Computed values

B20 osmium monosilicide by r2SCAN => shear modulus G 88.1 GPa, modulus of elasticity 234 GPa
CoNi6Al (No. 123) by r2SCAN => shear modulus G 105 GPa, modulus of elasticity 271 GPa
Ca5Zn3 (No. 140) by r2SCAN => shear modulus G 10 GPa, modulus of elasticity 27 GPa
ScTaC2 (No. 166) by r2SCAN => shear modulus G 189 GPa, modulus of elasticity 450 GPa
antifluorite rubidium(I) oxide by r2SCAN => shear modulus G 11 GPa, modulus of elasticity 28 GPa
TiFeGe (No. 189) by r2SCAN => shear modulus G 78 GPa, modulus of elasticity 199 GPa
Rb2PtAs2 (No. 63) by r2SCAN => shear modulus G 10 GPa, modulus of elasticity 27 GPa
MnPt5 (No. 65) by r2SCAN => shear modulus G 85 GPa, modulus of elasticity 228 GPa